Computed values

r2SCAN predicts that V4SiC2 (Cmcm) has a nearest neighbours (V–C) of 2.00 Å and a nearest neighbours (V–Si) of 2.39 Å. r2SCAN predicts that Ca$_6$Pd$_2$Bi (Immm, No. 71) has a nearest neighbours (Pd–Pd) of 2.73 Å, a nearest neighbours (Ca–Pd) of 2.89 Å and a nearest neighbours (Ca–Bi) of 3.31 Å. r2SCAN predicts that CaAuSn (F-43m, No. 216) has a nearest neighbours (Au–Sn) of 2.94 Å and a nearest neighbours (Ca–Au) of 2.94 Å. r2SCAN gives LuMnRh$_2$ (Fm-3m, No. 225) a nearest neighbours (Lu–Rh) of 2.76 Å and a nearest neighbours (Mn–Rh) of 2.76 Å. r2SCAN+rVV10 predicts that Cs$_2$Sc$_2$Sb$_2$S (I4/mmm, No. 139) has a nearest neighbours (Sc–S) of 2.47 Å, a nearest neighbours (Sc–Sb) of 3.11 Å and a nearest neighbours (Cs–S) of 3.50 Å. r2SCAN+rVV10 predicts that PdBi$_2$ (I4/mmm, No. 139) has a nearest neighbours (Pd–Bi) of 2.96 Å. r2SCAN+rVV10 gives Ba3ThSe5S2 (Imm2) a nearest neighbours (S–S) of 2.10 Å, a nearest neighbours (Se–Se) of 2.37 Å, a nearest neighbours (Th–S) of 2.89 Å, a nearest neighbours (Th–Se) of 2.94 Å, a nearest neighbours (Ba–Se) of 3.22 Å and a nearest neighbours (Ba–S) of 3.25 Å. r2SCAN gives U$_2$N$_2$Se (P-3m1, No. 164) a nearest neighbours (U–N) of 2.28 Å and a nearest neighbours (U–Se) of 3.04 Å. r2SCAN gives TaVMn (Cmcm) a nearest neighbours (V–Mn) of 2.52 Å and a nearest neighbours (Ta–Mn) of 2.60 Å. r2SCAN gives monoclinic NiCo$_2$Se$_4$ (C2/m, No. 12) a nearest neighbours (Co–Se) of 2.34 Å and a nearest neighbours (Ni–Se) of 2.47 Å. r2SCAN+rVV10 predicts that Re$_3$Se$_4$Cl (P-1, No. 2) has a nearest neighbours (Re–Cl) of 2.35 Å and a nearest neighbours (Re–Se) of 2.51 Å. r2SCAN predicts that Ca$_3$V$_2$O$_8$ (C2/m, No. 12) has a nearest neighbours (V–O) of 1.68 Å and a nearest neighbours (Ca–O) of 2.24 Å. r2SCAN predicts that Zr$_2$Ir$_6$B (Fm-3m, No. 225) has a nearest neighbours (Ir–B) of 2.08 Å and a nearest neighbours (Zr–Ir) of 2.85 Å. r2SCAN predicts that PdSeO$_4$ (C2/c, No. 15) has a nearest neighbours (Se–O) of 1.66 Å and a nearest neighbours (Pd–O) of 2.01 Å. r2SCAN gives BaCu$_3$O$_4$ (Cmmm, No. 65) a nearest neighbours (Cu–O) of 1.91 Å and a nearest neighbours (Ba–O) of 2.81 Å. r2SCAN gives orthorhombic-I HfO$_2$ a nearest neighbours (Hf–O) of 2.04 Å. r2SCAN gives MgTi$_3$N$_4$ (Cmmm, No. 65) a nearest neighbours (Ti–N) of 2.09 Å and a nearest neighbours (Mg–N) of 2.14 Å. r2SCAN+rVV10 gives Sr$_3$Cu$_2$O$_4$I$_2$ (I4/mmm, No. 139) a nearest neighbours (Cu–O) of 1.98 Å, a nearest neighbours (Sr–O) of 2.57 Å and a nearest neighbours (Sr–I) of 3.31 Å. r2SCAN+rVV10 gives 2H-WTe2 (P63/mmc) a nearest neighbours (W–Te) of 2.72 Å. r2SCAN predicts that half-Heusler MgCuSb (F-43m, No. 216) has a nearest neighbours (Cu–Sb) of 2.68 Å and a nearest neighbours (Mg–Cu) of 2.68 Å. r2SCAN+rVV10 predicts that rocksalt SrSe (Fm-3m, No. 225) has a nearest neighbours (Sr–Se) of 3.12 Å. r2SCAN+rVV10 predicts that Bi$_6$TeO$_{12}$ (R-3, No. 148) has a nearest neighbours (Te–O) of 1.94 Å and a nearest neighbours (Bi–O) of 2.17 Å. r2SCAN predicts that Sr$_3$CaFe$_4$O$_{12}$ (Amm2, No. 38) has a nearest neighbours (Fe–O) of 1.89 Å, a nearest neighbours (Ca–O) of 2.59 Å and a nearest neighbours (Sr–O) of 2.63 Å. r2SCAN+rVV10 gives CuIn$_3$P$_2$Te$_2$ (P-4m2, No. 115) a nearest neighbours (Cu–Te) of 2.55 Å and a nearest neighbours (In–P) of 2.57 Å. r2SCAN+rVV10 gives C$_{18}$H$_{18}$Bi$_2$Br$_6$S$_4$ (P-1, No. 2) a nearest neighbours (C–H) of 1.08 Å, a nearest neighbours (C–C) of 1.21 Å, a nearest neighbours (C–S) of 1.76 Å and a nearest neighbours (Bi–Br) of 2.72 Å. r2SCAN predicts that Sr2Si5N8 (Pmn21) has a nearest neighbours (Si–N) of 1.66 Å and a nearest neighbours (Sr–N) of 2.55 Å. r2SCAN predicts that SrIr$_2$P$_2$ (P3$_2$21, No. 154) has a nearest neighbours (Ir–P) of 2.27 Å and a nearest neighbours (Sr–P) of 3.08 Å. r2SCAN predicts that naldrettite (Pd$_2$Sb) has a nearest neighbours (Pd–Sb) of 2.63 Å. r2SCAN+rVV10 gives Nb$_2$WS$_6$ (C2/m, No. 12) a nearest neighbours (Nb–S) of 2.38 Å and a nearest neighbours (W–S) of 2.45 Å. r2SCAN predicts that W$_3$O$_7$(PO$_4$) (P2$_1$2$_1$2$_1$, No. 19) has a nearest neighbours (P–O) of 1.52 Å and a nearest neighbours (W–O) of 1.82 Å. r2SCAN+rVV10 predicts that Pt$_3$AlO$_8$ (R-3m, No. 166) has a nearest neighbours (Al–O) of 1.94 Å and a nearest neighbours (Pt–O) of 2.00 Å. r2SCAN predicts that YMoC$_2$ (Pnma, No. 62) has a nearest neighbours (Mo–C) of 2.03 Å and a nearest neighbours (Y–C) of 2.46 Å.